{"compound": "cubic ScNi₂", "space_group": "Fd3̄m, No. 227", "method": "PBEsol+DMFT", "largest long-lived d-shell local moment in the paramagnetic state [μ_B]": 0.050, "maximum instantaneous local moment of a d shell [μ_B]": 1.018, "m*/m_band": 1.238}
{"compound": "orthorhombic FeCu₂", "space_group": "Fmmm, No. 69", "system": "-0.75% (001) biaxial strain", "method": "PBEsol+DMFT", "remark": "not the ground state", "largest long-lived d-shell local moment in the paramagnetic state [μ_B]": 1.998, "maximum instantaneous local moment of a d shell [μ_B]": 2.429}
{"compound": "GdCr2Ge2", "space_group": "I4/mmm", "method": "PBEsol+DMFT", "largest long-lived d-shell local moment in the paramagnetic state [μ_B]": 2.226, "maximum instantaneous local moment of a d shell [μ_B]": 2.906}
{"compound": "trigonal MnN₂Se₂", "space_group": "P3̄m1, No. 164", "system": "biaxially strained by +3% in the (0001) plane, cell otherwise fixed", "method": "PBEsol+DMFT", "largest long-lived d-shell local moment in the paramagnetic state [μ_B]": 3.436, "maximum instantaneous local moment of a d shell [μ_B]": 3.640}